LaTmO3 (lanthanum thulium oxide) (Pnma) by r2SCAN => ε_s 31.8
SmZrF7 (samarium zirconium fluoride) (P2_1/c) by r2SCAN => ε_s 7.5